rutile O2Sn, P = 4.5 GPa by DFT-LDA -> calculated bandgap energy 1.32 eV [measured: O2Sn (P42/mnm): band gap = 3.6 eV (n-type)]
monoclinic Br6CaTh (space group C2/m, monoclinic) by optB86b-vdW -> calculated bandgap energy 3.72 eV
tetragonal AlGaN3Sc (space group I4mm, tetragonal), P = 16 GPa by r²SCAN -> calculated bandgap energy 1.12 eV
Pb4GeSn3 (space group Amm2) by HSE -> calculated bandgap energy 0.00 eV
orthorhombic AlAsInP (space group Pmm2, orthorhombic), under biaxial strain of +2% in the (001) plane by M06-SX -> calculated bandgap energy 1.90 eV
rhombohedral AlGaN2 (space group R-3m, rhombohedral), P = 6 GPa by HSE -> calculated bandgap energy 3.60 eV
cubic Ni2SnZr (space group Fm-3m, cubic) by DFT-LDA -> calculated bandgap energy 0.00 eV [measured: band gap = 0 eV (Heusler, a metal, no gap)]
CuAu-ordered CuGaS2 by r2SCAN+D3(BJ) -> calculated bandgap energy 0.87 eV [measured: CuGaS2 (chalcopyrite, I-42d): band gap = 2.38 eV (298 K)]